Calculated properties

cubic Be5Li in F-43m by r²SCAN -> calculated density 1.61 g/cc, energy of cohesion 3.37 eV/atom, density of states at the Fermi level 0.259 per eV per atom
monoclinic Mn2SiO5 in C2/c by r²SCAN+U -> V/N 10.4 Å³/atom
double perovskite NbLuBa2O6 by HSE06 -> magnetic moment 0.00 μ_B/atom
orthorhombic AuAgS in Fddd by HSE06 -> calculated bandgap 0.80 eV